| Crystal | Symmetry | Case | Method | Volume [Å³/atom] |
|---|---|---|---|---|
| trigonal Pb2BO3Br | No. 150 | - | r²SCAN | 20.9 |
| cubic GaAuScLi | No. 216 | - | LDA | 15.5 |
| hexagonal WHfCS | No. 187 | - | PBEsol | 13.5 |
| ordered chalcopyrite SnZnP2 | - | +1.5% uniaxial strain along [110] | PET-OMat-S (machine-learned potential) | 23.4 |